{"compound": "MgGaF3", "space_group": "R3m", "method": "r2SCAN", "theoretical density [g/cm^3]": 3.89, "cohesive energy [eV/atom]": 4.32}
{"compound": "Yb4Sb2O", "space_group": "I4/mmm", "method": "r2SCAN+rVV10", "theoretical density [g/cm^3]": 9.34, "formation energy with respect to competing phases [meV/atom]": -41, "cohesive energy [eV/atom]": 4.32, "N(EF) [per eV per atom]": 0.13}
{"compound": "Ba₂Ni₂CuN₂", "space_group": "Cmce", "method": "r2SCAN", "theoretical density [g/cm^3]": 5.83, "cohesive energy [eV/atom]": 4.29, "N(EF) [per eV per atom]": 0.30}
{"compound": "Ba₃ZrO₅", "space_group": "P4/mmm", "method": "r2SCAN", "theoretical density [g/cm^3]": 5.92, "cohesive energy [eV/atom]": 6.12}
{"compound": "Sc₄Ni₂Ga₁₆H", "space_group": "I4mm", "system": "no spin", "method": "r2SCAN", "theoretical density [g/cm^3]": 6.49, "cohesive energy [eV/atom]": 3.61, "N(EF) [per eV per atom]": 0.292}
{"compound": "Co₃Se₈", "space_group": "R-3", "method": "r2SCAN", "theoretical density [g/cm^3]": 6.73, "formation energy with respect to competing phases [meV/atom]": 11, "cohesive energy [eV/atom]": 3.39, "N(EF) [per eV per atom]": 0.14}
{"compound": "CeRhSb", "space_group": "P6₃/mmc", "method": "r2SCAN+rVV10", "theoretical density [g/cm^3]": 8.77, "formation energy with respect to competing phases [meV/atom]": 64, "cohesive energy [eV/atom]": 5.33, "N(EF) [per eV per atom]": 1.15}
{"compound": "pyrochlore lanthanum zirconium oxide", "method": "r2SCAN", "theoretical density [g/cm^3]": 6.01, "formation energy with respect to competing phases [meV/atom]": -57, "cohesive energy [eV/atom]": 7.36, "lab value": "density = 6.0941 g/cm³ (pyrochlore, ceramic, theoretical density from XRD cell, X-ray lattice parameter)"}